{"formula": "PtKRbC₂", "sg": "P3m1", "xc": "r²SCAN+rVV10", "bulk modulus B_0 [GPa]": 44}
{"formula": "CoH", "sg": "Fm-3m", "xc": "r2SCAN meta-GGA", "volume [Å^3/atom]": 6.7}
{"formula": "potassium tetrafluoroargentate (KAgF₄)", "sg": "I4/mcm", "xc": "r²SCANh", "total magnetic moment per atom [Bohr magnetons per atom]": 0.00}
{"formula": "Ca3Fe2O5Cl2", "sg": "Fmm2", "xc": "r2SCAN meta-GGA", "density [g/cm^3]": 3.68, "decomposition energy (negative if stable) [meV/atom]": 14, "crystal binding energy relative to isolated atoms [eV atom⁻¹]": 5.19}